| formula | system | theory | remark | result |
|---|---|---|---|---|
| In-Ga-O in the amorphous phase (In:Ga at. ratio 1:1) | O atom (bonded to 1 In and 2 Ga; to 1 In and 3 Ga without the defect; 2.60 Å from the defect) at an O vacancy (charge +2; the missing O was bonded to 2 In and 2 Ga; nearest metals Ga at 2.0 Å, Ga at 2.1 Å, In at 2.4 Å, In at 2.5 Å and Ga at 3.2 Å) | LAK on r2SCAN geometries | such values missed their lab check; a learned potential made the glass | ¹⁷O quadrupole coupling constant (C_Q) 4.64 MHz |
| amorphous In-Ga-Zn oxide (In:Ga:Zn = 2:1:2) | O atom (bonded to 2 In and 2 Zn; 3.15 Å from the defect) at an O vacancy (charge +2; the missing O was bonded to 3 In; nearest metals In at 2.3 Å, In at 2.4 Å, In at 2.5 Å, Zn at 3.2 Å and In at 3.4 Å) | DFT-r2SCAN | such values missed their lab check; a learned potential made the glass; includes a lasting rearrangement of the glass | ¹⁷O quadrupole coupling constant (C_Q) 2.20 MHz; η (EFG) 0.32 |